Simulation summary

At the r2SCAN level, a freestanding sheet of Mo1 Re1 S3 Se1 (+1.5% uniaxial strain along the shortest lattice vector, other dimensions fixed) shows an electronic density of states near the Fermi level (within about 0.2 eV) of 0.494 states/eV per atom.
According to LDA, Ti1 W4 (space group C2/m) has an electronic density of states near the Fermi level (within about 0.2 eV) of 0.584 states/eV per atom.
At the r2SCAN level, Rh1 Ti1 (space group Pm3̄m) (using the FeRh cell parameters) shows an electronic density of states near the Fermi level (within about 0.2 eV) of 1.231 states/eV per atom, an average band velocity magnitude at E_F of 3.967 10⁵ m/s, a stiffness matrix element C11 of 226.2 GPa, a stiffness matrix element C12 of 346.0 GPa and a stiffness matrix element C44 of 88.05 GPa.
According to PBEsol, TiC (titanium monocarbide) (space group P6₃/mmc) ((101̄0)-plane biaxial strain: +2%) has an electronic density of states near the Fermi level (within about 0.2 eV) of 0.119 states/eV per atom, a strain energy E_s of 8.650 meV/atom and a mean in-plane normal stress in the tension-positive convention of 5.595 GPa.
According to LDA, Co1 O2 Zn1 (space group R3̄m) (input structure in space group C2/m) has an electronic density of states near the Fermi level (within about 0.2 eV) of 0.663 states/eV per atom, an average band velocity magnitude at E_F of 1.419 10⁵ m/s, a spin polarization near the Fermi level of -96.96 % and a highest spin moment of any atom of 2.514 μ_B.
At the LAK level, Mo1 Re1 S2 Se2 (space group Cm) shows an electronic density of states near the Fermi level (within about 0.2 eV) of 0.395 states/eV per atom.
According to r2SCAN, MoP (molybdenum monophosphide) (space group Cmcm) has an electronic density of states near the Fermi level (within about 0.2 eV) of 0.568 states/eV per atom and an average band velocity magnitude at E_F of 5.335 10⁵ m/s.
At the LDA level, Hf1 N2 Ta1 (space group P3̄m1) shows an electronic density of states near the Fermi level (within about 0.2 eV) of 0.379 states/eV per atom and an average band velocity magnitude at E_F of 5.434 10⁵ m/s.
According to PBE, Te (tellurium) (space group Pm3̄m) ((110)-plane biaxial strain: +1.5%) has an electronic density of states near the Fermi level (within about 0.2 eV) of 0.597 states/eV per atom, a strain energy E_s of 3.286 meV/atom and a mean in-plane normal stress in the tension-positive convention of 0.822 GPa.
At the PBEsol level, ordered Ta₀.₅Nb₀.₅WCN (space group Pmm2) (+4.5% biaxial strain parallel to (001), zero out-of-plane strain) shows an electronic density of states near the Fermi level (within about 0.2 eV) of 0.092 states/eV per atom, a strain energy E_s of 112.6 meV/atom and a mean in-plane normal stress in the tension-positive convention of 34.75 GPa.
According to PBE, Ga2 Pd1 Pt1 (space group P4/mmm) has an electronic density of states near the Fermi level (within about 0.2 eV) of 0.345 states/eV per atom and an average band velocity magnitude at E_F of 8.389 10⁵ m/s.
According to r2SCAN, ordered W₀.₅Mo₀.₅N (space group Pmm2) ((100)-plane biaxial strain: -1%) has an electronic density of states near the Fermi level (within about 0.2 eV) of 0.506 states/eV per atom, a strain energy E_s of 5.083 meV/atom and a mean in-plane normal stress in the tension-positive convention of -7.963 GPa.